Computed values

| Compound | Case | Method | Result |
|---|---|---|---|
| gaseous Ru(CO)3⁺ | doublet, cation of: tricarbonylruthenium | ωB97X-D3(BJ) | zero-point energy 0.678 eV; lowest harmonic vibrational frequency 76 cm-1; highest harmonic frequency 2314 cm-1 |
| gaseous BCl(OiPr)⁺ | singlet, cation of: chloro(isopropoxo)boron | ωB97X-D3(BJ) | zero-point energy 2.830 eV |
| gaseous MgMe(OH)⁺ | doublet, cation of: hydroxo(methyl)magnesium | ωB97X-D3(BJ) | zero-point energy 1.207 eV; lowest harmonic vibrational frequency 48 cm-1; highest harmonic frequency 4046 cm-1 |
| gaseous ZrCp(OH)2⁺ | singlet, cation of: (cyclopentadienyl)dihydroxozirconium | ωB97X-D3(BJ) | zero-point energy 3.025 eV |
| gaseous Ru(CO)(CNMe)⁺ | doublet, cation of: carbonyl(methyl isocyanide)ruthenium | ωB97X-D3(BJ) | zero-point energy 1.543 eV |
| gaseous GaHF2⁻ | doublet, anion of: difluorohydridogallium | ωB97X-D3(BJ) | zero-point energy 0.251 eV |
| gaseous ZnI⁻ | singlet, anion of: zinc monoiodide | ωB97X-D3(BJ) | zero-point energy 0.008 eV; harmonic frequency 130 cm-1 |
| gaseous InHF | name: fluorohydridoindium | ωB97X-D3(BJ) | zero-point energy 0.160 eV |
| gaseous BF(OH)⁻ | singlet, anion of: fluoro(hydroxo)boron | ωB97X-D3(BJ) | zero-point energy 0.498 eV |
| gaseous AlBr3(CO) | name: tribromo(carbonyl)aluminium | ωB97X-D3(BJ) | zero-point energy 0.306 eV; lowest harmonic vibrational frequency 50 cm-1; highest harmonic frequency 2323 cm-1 |
| gaseous InH2(NiPr2) | name: (diisopropylamido)dihydridoindium | ωB97X-D3(BJ) | zero-point energy 5.661 eV |
| gaseous Mg(OAc) | name: (acetato)magnesium | ωB97X-D3(BJ) | zero-point energy 1.404 eV; lowest harmonic vibrational frequency 36 cm-1; highest harmonic frequency 3195 cm-1 |